{"compound": "Ba2VO4", "space_group": "P21/c", "method": "DFT-r2SCAN", "volume [A^3/atom]": 17.3}